Simulation summary

G0W0@r²SCAN, before the exciton predicts that Cs₂KYBr₆ [Fm3̄m, no. 225] has a calculated fundamental gap from G0W0 without electron–hole interaction of 7.16 eV.